First-principles data

Task: estimate the r2SCAN result for Ti6PdSn (Pm-3).
Answer: shear modulus 61 GPa and Young's modulus 158 GPa

Task: estimate the HSE06 result for orthorhombic SrAu$_2$GeSe$_4$ (#23).
Answer: calculated least direct gap 1.14 eV

Q: What does DFT (r2SCAN) give for CrF3 (R-3c) (start: r²SCAN)?
A: The band gap of the r2SCAN run from which G0W0 starts is 3.07 eV.

Task: estimate the r2SCAN result for Cu2HgSnTe3Se (Cm).
Answer: density 6.54 g/cm³, energy above competing phases 16 meV/atom and cohesive energy 2.82 eV/atom

Task: estimate the HSE06 result for monoclinic ZnSnSbP (#9).
Answer: calculated least direct gap 0.93 eV

Q: What does r2SCAN give for rhombohedral PaNi$_3$ (#166)?
A: The magnetic moment is 0.00 μB/atom.

Q: What does HSE06 give for LaAuO2 (P63/mmc)?
A: The calculated band gap is 3.79 eV.

Q: What does r2SCAN give for monoclinic BiNiO$_3$ (bismuth nickelate) (#14)?
A: The density is 9.32 g/cm³, the energy above competing phases is 36 meV/atom, the cohesive energy is 4.23 eV/atom and the states at Fermi level is 0.03 per eV per atom.

Q: What does r2SCAN+rVV10 give for tetragonal CuCdAlTe$_3$ (#122)?
A: The volume is 29.4 Å³/atom.

Q: What does HSE06+D3 give for YAgS2 (R3m)?
A: The volume is 22.7 Å³/atom.

Task: estimate the r2SCAN, harmonic result for tetragonal CaNiRuGe$_2$ (#119).
Answer: lowest optical phonon at Γ (negative if imaginary) by r2SCAN 145 cm⁻¹, highest phonon at Γ without the LO shift by r2SCAN 290 cm⁻¹, lowest phonon among the waves that double the cell (negative if imaginary) by r2SCAN 74 cm⁻¹, most imaginary phonon (negative, or 0 if there is none) by r2SCAN 0 cm⁻¹, top of the phonon spectrum by r2SCAN 290 cm⁻¹ and mean phonon frequency by r2SCAN 185 cm⁻¹

Task: estimate the r2SCAN result for the (100) surface plane of cubic NbO (niobium monoxide) (#221).
Answer: surface energy 1.67 J/m2

Task: estimate the r2SCAN result for the (221) surface of PbSn7 (P-43m).
Answer: surface energy 0.64 J/m2

Q: What does r2SCAN give for tetragonal Ta$_3$Ga (#86)?
A: The density is 14.65 g/cm³, the energy above competing phases is 46 meV/atom, the cohesive energy is 6.86 eV/atom and the states at Fermi level is 0.66 per eV per atom.

Q: What does r2SCAN give for the (10-11) surface plane of trigonal NaBaYF$_6$ (#143)?
A: The surface energy is 0.44 J/m2.

Q: What does r2SCAN give for Sr7Pb3N2 (I4/mmm)?
A: The largest atomic moment is 0.59 μB, the magnetisation is 0.00 T, the size of the spin polarisation at Fermi level is 0.00 % and the lead of parallel spins over the best other order is -43 meV per magnetic atom.